formula  system  theory  remark  ¹⁷O QCC (C_Q) [MHz]  quadrupole asymmetry parameter η
InGaZnO4 (amorphous, low density, 5.53 g/cm³)  O atom (neighbours Ga at 1.85 Å (which has 4 O), Ga at 1.88 Å (4 O), Zn at 2.05 Å (5 O); 2.61 Å from the defect) at interstitial H (charge -1; as H on metal; nearest metals Ga at 1.7 Å, Ga at 2.0 Å, Zn at 2.9 Å, Ga at 2.9 Å and Ga at 3.4 Å)  LAK on r²SCAN geometries  such values missed their lab check; a learned potential made the glass; usually not the lowest form at this charge; includes a lasting rearrangement of the glass  4.03  0.49